Calculated properties

Compound  Space group  System  Theory  Result
AgCrTeO6  Cc  T/K = 300  r²SCAN  lattice thermal conductivity κL 5.9 W m⁻¹ K⁻¹; isotopically pure lattice thermal conductivity 6.0 W m⁻¹ K⁻¹; κL at 100 nm grain size 4.2 W m⁻¹ K⁻¹; phonon thermal diffusivity Dph 2.3 mm²/s; isochoric heat capacity Cv 2.58 MJ/(m³ K); heat-capacity-weighted anharmonic linewidth (% of frequency) 1.5
Ca2LaNbO6  Pc  T/K = 300  r²SCAN  lattice thermal conductivity along the a axis 1.5 W m⁻¹ K⁻¹; κL along b 1.6 W m⁻¹ K⁻¹; lattice part of the thermal conductivity along c 1.6 W m⁻¹ K⁻¹